Relaxed structures from a DFT study of the aqueous equilibrium [Co(H3SiO4)(H2O)5]²⁺ + H3SiO4⁻ ⇌ [Co(H3SiO4)2(H2O)4]⁺ + H2O; ligand, in any protonation state: silicate

They can include metastable forms and fragments. Learned potentials proposed many of the starting structures.

A dissolved species (1 Co, 14 H, 12 O and 2 Si atoms, charge +1, singlet), relaxed in B3LYP-D4 in a continuum of water:
29
pbc="F F F"
Co -0.592 -0.789 -0.683
O 1.159 -0.175 -0.784
Si 1.846 1.271 -0.83
O 0.638 2.319 -1.293
O 2.546 1.776 0.558
O 3.111 1.329 -1.878
O -1.065 0.174 0.84
Si -0.398 0.357 2.278
O 0.597 1.66 2.468
O -1.532 0.543 3.449
O 0.573 -0.958 2.524
O -2.376 -1.614 -0.603
O -1.31 0.661 -1.74
O -0.259 -1.759 -2.358
O 0.079 -2.301 0.325
H 0.798 3.27 -1.38
H 1.944 1.806 1.335
H 2.963 1.016 -2.782
H 0.201 2.533 2.613
H -2.323 -0.016 3.414
H 1.137 -1.04 3.307
H -2.869 -1.151 0.1
H -2.901 -1.502 -1.415
H -0.699 1.45 -1.655
H -1.311 0.424 -2.684
H -0.405 -2.719 -2.291
H 0.688 -1.645 -2.559
H 0.393 -1.982 1.216
H -0.635 -2.937 0.505

A dissolved species (1 Co, 14 H, 12 O and 2 Si atoms, charge +1, singlet), relaxed in B3LYP-D4 in a continuum of water:
29
pbc="F F F"
Co -0.329 0.124 -1.15
O 1.182 -0.968 -1.176
Si 1.963 -1.402 0.16
O 3.391 -2.14 -0.152
O 1.186 -2.507 1.091
O 2.242 0.009 1.025
O -0.777 -0.447 0.575
Si -1.157 0.381 1.898
O -1.887 1.768 1.35
O -2.155 -0.43 2.914
O 0.154 0.717 2.82
O 0.077 0.554 -3.019
O -1.856 1.347 -1.264
O -1.432 -1.33 -1.78
O 0.775 1.599 -0.566
H 4.053 -1.674 -0.683
H 0.245 -2.286 1.195
H 3.095 0.127 1.473
H -2.2 2.457 1.955
H -3.056 -0.622 2.615
H 1.006 0.553 2.364
H 0.099 1.513 -3.187
H 0.976 0.23 -3.208
H -2.074 1.666 -0.348
H -2.654 0.902 -1.598
H -1.748 -1.783 -0.975
H -0.888 -1.987 -2.252
H 1.456 1.276 0.08
H 0.313 2.351 -0.157

A dissolved species (1 Co, 14 H, 12 O and 2 Si atoms, charge +1, singlet), relaxed in B3LYP-D4 in a continuum of water:
29
pbc="F F F"
Co -0.311 0.064 -1.151
O 1.197 -1.032 -1.147
Si 1.973 -1.45 0.196
O 3.408 -2.18 -0.102
O 1.204 -2.555 1.133
O 2.239 -0.032 1.056
O -0.776 -0.5 0.57
Si -1.165 0.321 1.894
O -1.855 1.727 1.342
O -2.2 -0.474 2.884
O 0.133 0.618 2.847
O 0.104 0.52 -3.014
O -1.893 1.221 -1.252
O -1.356 -1.42 -1.829
O 0.785 1.537 -0.556
H 4.069 -1.712 -0.635
H 0.258 -2.352 1.229
H 3.09 0.096 1.503
H -2.205 2.398 1.946
H -3.1 -0.642 2.565
H 0.991 0.473 2.396
H 0.418 1.437 -3.106
H 0.859 -0.037 -3.282
H -1.79 1.972 -1.86
H -2.057 1.607 -0.35
H -2.217 -1.114 -2.167
H -1.568 -1.986 -1.064
H 1.461 1.215 0.096
H 0.305 2.278 -0.145

A dissolved species (1 Co, 14 H, 12 O and 2 Si atoms, charge +1, singlet), relaxed in B3LYP-D4 in a continuum of water:
29
pbc="F F F"
Co -0.295 0.07 -1.144
O 1.228 -1.009 -1.141
Si 2.013 -1.412 0.201
O 3.442 -2.153 -0.096
O 1.244 -2.497 1.162
O 2.292 0.02 1.033
O -0.738 -0.469 0.591
Si -1.117 0.378 1.901
O -1.922 1.717 1.343
O -2.052 -0.454 2.96
O 0.198 0.801 2.78
O 0.089 0.465 -3.025
O -1.808 1.316 -1.267
O -1.35 -1.438 -1.748
O 0.816 1.552 -0.595
H 4.1 -1.698 -0.643
H 0.298 -2.287 1.253
H 3.142 0.146 1.484
H -2.181 2.444 1.93
H -2.95 -0.697 2.688
H 1.05 0.614 2.332
H 0.215 1.416 -3.19
H 0.94 0.044 -3.245
H -2.038 1.626 -0.349
H -2.617 0.919 -1.631
H -1.998 -1.226 -2.444
H -1.862 -1.759 -0.983
H 1.499 1.248 0.056
H 0.361 2.323 -0.212

A dissolved species (1 Co, 14 H, 12 O and 2 Si atoms, charge +1, singlet), relaxed in B3LYP-D4 in a continuum of water:
29
pbc="F F F"
Co -0.065 0.22 -0.312
O 0.923 0.404 1.277
Si 1.019 1.689 2.215
O 1.897 1.479 3.577
O 1.636 2.914 1.281
O -0.52 2.064 2.693
O -0.626 -1.479 0.262
Si -0.693 -2.823 -0.592
O -1.708 -2.518 -1.868
O 0.838 -3.131 -1.137
O -1.173 -4.143 0.242
O -1.116 0.086 -1.963
O 1.521 -0.518 -1.158
O -1.654 0.966 0.514
O 0.526 1.974 -0.967
H 2.857 1.363 3.507
H 1.685 3.825 1.609
H -0.728 2.91 3.118
H -1.832 -3.16 -2.584
H 1.014 -3.818 -1.798
H -2.097 -4.209 0.527
H -1.454 -0.836 -2.122
H -0.613 0.331 -2.758
H 1.475 -1.506 -1.245
H 1.653 -0.17 -2.057
H -1.447 1.451 1.356
H -2.105 1.602 -0.069
H 0.995 2.502 -0.268
H -0.207 2.532 -1.279

A dissolved species (1 Co, 14 H, 12 O and 2 Si atoms, charge +1, singlet), relaxed in B3LYP-D4 in a continuum of water:
29
pbc="F F F"
Co -0.116 -0.866 -0.479
O 1.179 0.227 -1.296
Si 1.026 1.77 -1.665
O -0.179 1.892 -2.796
O 0.558 2.537 -0.268
O 2.396 2.504 -2.163
O -0.354 0.436 0.971
Si 0.045 0.099 2.562
O -0.094 1.424 3.481
O -1.064 -1.068 2.877
O 1.584 -0.389 2.656
O -1.488 -1.985 0.364
O -1.602 -0.019 -1.487
O 0.059 -2.1 -1.954
O 1.263 -1.739 0.421
H -0.472 2.76 -3.116
H 0.199 3.438 -0.272
H 2.76 2.291 -3.036
H -0.102 1.347 0.624
H -0.968 1.774 3.715
H -0.975 -1.64 3.656
H 1.744 -0.982 1.861
H -1.478 -1.856 1.346
H -1.369 -2.939 0.214
H -2.266 0.378 -0.899
H -1.31 0.7 -2.1
H 0.797 -2.713 -1.782
H -0.726 -2.656 -2.106
H 0.954 -2.624 0.672

A dissolved species (1 Co, 14 H, 12 O and 2 Si atoms, charge +1, singlet), relaxed in B3LYP-D4 in a continuum of water:
29
pbc="F F F"
Co 0.351 0.031 -0.164
O -0.374 -1.304 0.942
Si 0.295 -1.979 2.222
O 0.621 -0.766 3.298
O -0.651 -3.058 3.003
O 1.705 -2.679 1.698
O -1.277 0.96 -0.062
Si -2.031 1.727 -1.235
O -1.008 2.912 -1.787
O -2.29 0.641 -2.463
O -3.43 2.346 -0.663
O -0.266 -0.977 -1.703
O 2.045 -0.944 -0.316
O 1.171 1.407 -1.299
O 0.981 1.064 1.354
H 1.158 -0.915 4.091
H -0.854 -3.904 2.576
H 2.348 -3.052 2.321
H -1.206 3.43 -2.582
H -2.477 0.934 -3.368
H -4.076 2.742 -1.267
H 0.435 -1.093 -2.368
H -1.018 -0.518 -2.163
H 2.126 -1.663 0.366
H 2.826 -0.375 -0.205
H 0.524 2.11 -1.574
H 1.542 1.046 -2.122
H 0.916 0.558 2.207
H 1.916 1.317 1.259

A dissolved species (1 Co, 14 H, 12 O and 2 Si atoms, charge +1, quintet), relaxed in B3LYP-D4 in a continuum of water:
29
pbc="F F F"
Co -0.161 0.467 0.302
O -1.4 -0.405 1.312
Si -2.576 -1.503 1.189
O -3.182 -1.251 -0.327
O -2.057 -3.038 1.407
O -3.724 -1.368 2.344
O 1.091 1.349 -0.722
Si 2.635 1.1 -1.096
O 3.453 1.122 0.33
O 2.662 -0.393 -1.799
O 3.311 2.235 -2.053
O 1.325 0.091 1.807
O 0.358 -1.397 -0.677
O -0.628 2.305 1.291
O -1.65 0.836 -1.19
H -1.278 0.783 -2.085
H -0.293 -1.624 -1.361
H 4.41 0.974 0.367
H -0.299 3.071 0.791
H -4.244 -0.553 2.395
H 1.414 -0.858 1.995
H 3.495 -0.805 -2.076
H -1.296 -3.342 0.889
H 3.053 2.288 -2.986
H -3.937 -1.762 -0.655
H 2.218 0.393 1.526
H -2.322 0.116 -1.128
H 1.207 -1.274 -1.164
H -1.586 2.445 1.376

A dissolved species (1 Co, 14 H, 12 O and 2 Si atoms, charge +1, quintet), relaxed in B3LYP-D4 in a continuum of water:
29
pbc="F F F"
Co -0.167 0.517 0.416
O -1.208 -0.738 1.271
Si -2.185 -1.926 0.798
O -1.26 -2.955 -0.089
O -2.845 -2.798 2.009
O -3.34 -1.185 -0.121
O 0.941 1.626 -0.531
Si 2.462 1.566 -1.06
O 3.359 1.127 0.246
O 2.464 0.43 -2.251
O 3.063 2.993 -1.582
O 1.299 0.421 1.975
O 0.796 -1.158 -0.574
O -1.06 2.129 1.449
O -1.662 0.771 -1.096
H -1.318 0.569 -1.982
H 0.202 -1.932 -0.675
H 4.326 1.189 0.248
H -2.002 2.243 1.239
H -4.05 -1.695 -0.54
H 1.351 -0.469 2.359
H 3.282 0.221 -2.727
H -3.525 -2.393 2.569
H 2.774 3.346 -2.437
H -1.639 -3.735 -0.519
H 2.187 0.599 1.588
H -2.422 0.16 -0.956
H 1.194 -0.958 -1.442
H -1.018 2.033 2.415

A dissolved species with 12 outer waters (1 Co, 38 H, 24 O and 2 Si atoms, charge +1, singlet), relaxed in B3LYP-D4 in a continuum of water:
65
pbc="F F F"
Co -0.094 0.164 -0.958
O 1.064 -1.315 -0.988
Si 1.892 -1.835 0.299
O 3.074 -2.847 -0.214
O 0.996 -2.713 1.358
O 2.577 -0.523 1.059
O -0.415 -0.084 0.856
Si -0.393 0.9 2.118
O -1.027 2.378 1.724
O -1.212 0.209 3.367
O 1.132 1.201 2.651
O 0.166 0.345 -2.899
O -1.277 1.749 -0.977
O -1.578 -1.04 -1.335
O 1.45 1.301 -0.652
H 3.606 -2.516 -0.984
H 0.886 -2.401 2.298
H 3.563 -0.541 1.208
H -1.959 2.614 2.019
H -1.997 -0.345 3.113
H 1.793 0.591 2.253
H -0.026 1.281 -3.183
H 1.128 0.225 -3.088
H -1.305 2.121 -0.063
H -2.216 1.489 -1.192
H -1.679 -1.65 -0.545
H -1.265 -1.652 -2.054
H 2.021 0.846 0.014
H 1.284 2.241 -0.327
O -3.68 0.723 -1.454
H -3.2 -0.117 -1.615
H -4.204 0.901 -2.251
O -3.513 2.848 2.438
H -3.966 2.093 1.972
H -3.891 3.654 2.055
O 5.219 -0.573 1.448
H 5.629 0.292 1.29
H 5.638 -1.163 0.8
O -0.33 2.954 -3.318
H -1.007 3.202 -3.967
H -0.797 2.916 -2.46
O 2.916 0.425 -2.955
H 3.313 1.045 -3.585
H 2.724 0.951 -2.154
O -0.18 -2.812 -2.809
H 0.085 -2.548 -3.703
H 0.466 -2.364 -2.201
O 0.596 -1.92 3.899
H 0.2 -2.642 4.41
H -0.087 -1.213 3.88
O 0.984 3.704 0.313
H 0.656 4.315 -0.365
H 0.209 3.507 0.883
O -1.675 -2.792 0.68
H -0.718 -2.833 0.932
H -1.923 -3.691 0.416
O -4.588 0.698 1.211
H -4.326 0.696 0.265
H -4.122 -0.072 1.609
O -3.191 -1.368 2.446
H -2.69 -1.969 1.839
H -3.68 -1.943 3.054
O 4.475 -1.768 -2.271
H 3.945 -0.988 -2.561
H 4.524 -2.343 -3.049

A dissolved species with 12 outer waters (1 Co, 38 H, 24 O and 2 Si atoms, charge +1, quintet), relaxed in B3LYP-D4 in a continuum of water:
65
pbc="F F F"
Co -0.65 0.924 -0.358
O -1.788 -0.295 0.411
Si -2.153 -1.857 0.483
O -0.72 -2.666 0.242
O -2.771 -2.245 1.957
O -3.245 -2.27 -0.65
O 0.437 2.057 -1.227
Si 1.691 2.728 -1.988
O 3.093 2.399 -1.177
O 1.814 2.135 -3.515
O 1.476 4.341 -2.032
O 0.52 0.948 1.423
O 0.567 -0.719 -1.166
O -1.798 2.557 0.45
O -1.927 0.908 -2.108
H -1.365 0.572 -2.852
H 0.237 -1.579 -0.815
H 3.315 1.433 -1.134
H -2.702 2.577 0.096
H -3.217 -3.183 -1.047
H 0.782 0.036 1.714
H 2.599 1.551 -3.715
H -2.315 -1.804 2.73
H 0.819 4.673 -1.357
H -0.747 -3.659 0.212
H 1.335 1.517 1.436
H -2.635 0.253 -1.998
H 0.41 -0.712 -2.14
H -1.887 2.417 1.426
O -0.299 5.01 -0.115
H 0.265 5.054 0.697
H -0.836 4.203 0.015
O -1.36 -1 3.874
H -1.492 -0.042 3.715
H -0.48 -1.191 3.486
O -1.485 1.766 3.058
H -1.278 2.427 3.736
H -0.623 1.532 2.636
O -3.087 -4.779 -1.61
H -2.362 -5.121 -1.036
H -2.735 -4.817 -2.513
O 3.847 0.419 -3.845
H 3.652 -0.261 -4.508
H 3.747 -0.028 -2.974
O 0.899 -1.585 2.252
H 0.494 -2.128 1.54
H 1.761 -1.983 2.447
O -1.15 -5.323 0.279
H -1.65 -5.361 1.137
H -0.467 -6.009 0.321
O 3.303 -0.311 -1.224
H 2.36 -0.572 -1.099
H 3.82 -0.832 -0.592
O 0.015 0.012 -3.752
H -0.026 -0.402 -4.627
H 0.625 0.782 -3.83
O -2.69 -4.991 2.48
H -2.76 -4.012 2.386
H -2.265 -5.131 3.34
O 2.63 2.617 1.505
H 2.94 2.616 0.567
H 3.392 2.349 2.042
O 1.371 5.006 2.071
H 1.85 4.155 1.931
H 0.898 4.895 2.91
